crystal & space group & case & method & WF [eV] \\
\hline
PdAu4Ag4 intermetallic & #139 & (0 0 1) slab, d_slab = 4.0 Å & HSEsol & 4.90 \\